First-principles data

DFT (r2SCAN) predicts that ZrO2 in the centrosymmetric orthorhombic Pbcn structure with scandium substituting for 12.5% of the cations and fluorine for 6.25% of the anions (cell and ions relaxed to zero stress, single Zr28Sc4O60F4 SQS cell) (remark: not checked against measurements) has a calculated band gap E_g (counting any defect levels) of 4.9 eV. ωB97M-V//ωB97X-D3(BJ) predicts that H⁻ production by DEA to gas-phase GaH2(OH) with GaH(OH) as the neutral fragment (remark: not checked against measurements) has an E_th (thermochemical, 0 K) of 2.57 eV. PBE0-D3(BJ)//ωB97X-D3(BJ) gives the gas-phase dissociative electron attachment e⁻ + Si(nPr)(OMe)2 → Si(nPr)(OMe) + OCH3⁻ (remark: not checked against measurements) an E_th (thermochemical, 0 K) of 1.95 eV. DFT (r2SCAN) gives Mn substituting for Sc at the (111) antiphase boundary in scandium trialuminide (Al3Sc) (Pm-3m) (R = 1/2[1-10]) a QTAIM charge of Mn in the site adjacent to the fault plane of -0.10 e, a distance between manganese and its closest atom, for Mn on the site nearest the fault plane of 2.704 angstrom, a Bader charge on Mn in the bulk-like region far from the fault of 0.08 e, a Mn nearest-neighbour distance far from the fault plane of 2.832 angstrom and a defect relaxation volume away from the fault, in the bulk-like region of -6.4 Å3. PBEsol + Boltzmann transport with a constant mean free path predicts that Ta3Al2C (P4_132) (structure optimized with r2SCAN) (remark: the same calculation in r2SCAN missed its lab check) has an ordinary low-field Hall coefficient R_H at 295 K (negative for electrons) of -14.8 ×10⁻¹⁰ m³/C. DFT (r2SCAN) predicts that an O atom (bonded to 2 In and 2 Zn; 2.51 Å from the defect) at interstitial H (charge +1; as a hydroxyl; nearest metals Ga at 2.4 Å, Zn at 2.5 Å, In at 2.5 Å, Zn at 2.7 Å and In at 2.7 Å) in amorphous In-Ga-Zn oxide (In:Ga:Zn = 4:2:3) (remark: not checked against measurements; a learned potential made the glass; without the cell's charged background, about 0.2 eV higher per unit of positive charge; with the core hole its sign may differ) has an O 1s binding energy shift in the initial-state approximation, relative to the O mean in the pristine film of 0.15 eV and a change in the atom's initial-state O 1s binding energy on introducing the defect of 0.22 eV. scalar-relativistic r²SCAN gives a pair of neutral Xe atoms in vacuum (screened-to-unscreened ratio of the internuclear potential, for the lowest state found) (remark: this method missed its lab check on noble gases' repulsion below 80 eV) a φ(r = 3.75 Å) of 6.34e-06 and a φ(r = 4 Å) of 1.81e-06. transition-state theory on r²SCAN+rVV10 predicts that the reaction MoF6 → MoF5* + F* at a full inhibitor layer of 3-hexyne (bound by hexyne → C6H9* + ½ H2; 2.8 per nm²), less one molecule per cell, on clean (100)-oriented TiN surface (A = 1.78 nm², P = 10 Pa) (remark: not checked against measurements; an unconfirmed saddle; its electronic state is in doubt; with estimated vibrations) has a log10 of the site-normalized net reaction rate in s⁻¹ at 250 °C, with competing channels neglected of 4.2, a log10 of the site-normalized net reaction rate in s⁻¹ at 400 °C, with competing channels neglected of 4.1 and a log10 of the site-normalized net reaction rate in s⁻¹ at 550 °C, with competing channels neglected of 4.1. DFT (r2SCAN) predicts that CaNi2Si2 (I4/mmm) (remark: not checked against measurements) has a Ca s-orbital share of the PDOS at E_F of 1 %, a Ca p-state weight in the summed PDOS at E_F of 1 %, a Ca d contribution to the projected density of states at the Fermi level of 6 %, a Ni s-orbital share of the PDOS at E_F of 3 %, a Ni p-state weight in the summed PDOS at E_F of 3 % and a Ni d contribution to the projected density of states at the Fermi level of 47 %. RPBE//rev-vdW-DF2 predicts that the reaction SiF2* → SiF* + F* on Si-terminated NbSi2(10-12) has an energy barrier for the surface reaction from the adsorbed initial state of 0.60 eV and an energy of the activated complex relative to the reactant in the gas phase of -0.78 eV. scalar-relativistic PBE0 gives a pair of neutral K and Mn atoms in vacuum (for the lowest-energy unrestricted determinant found) (remark: unlike r2SCAN's) a number of unpaired electrons (n_α − n_β) at r = 1.2 Å of 2, a number of unpaired electrons (n_α − n_β) at r = 1.3 Å of 2, a number of unpaired electrons (n_α − n_β) at r = 1.4 Å of 2, a number of unpaired electrons (n_α − n_β) at r = 2.8 Å of 6 and a number of unpaired electrons (n_α − n_β) at r = 3 Å of 6. B2GP-PLYP-D3(BJ)//ωB97X-D3(BJ) gives the gas-phase dissociative ionization e⁻ + BMe2(NEtMe) → BMe2⁺ + NEtMe + 2 e⁻ (remark: not checked against measurements) an E_th (thermochemical, 0 K) of 11.20 eV.